Simulation summary

Task: estimate the r2SCAN result for B2 AgCd.
Answer: calculated density 9.78 g/cm3, energy above the lowest-energy combination of other phases -4 meV/atom, cohesive energy (E_coh) 2.03 eV per atom and density of states at the Fermi level 0.25 per eV per atom

Q: What does r2SCAN give for Au2 Be2 Th1 in I4/mmm, tetragonal?
A: The calculated density is 12.30 g/cm3, the energy above the lowest-energy combination of other phases is 118 meV/atom, the cohesive energy (E_coh) is 4.44 eV per atom and the density of states at the Fermi level is 0.71 per eV per atom.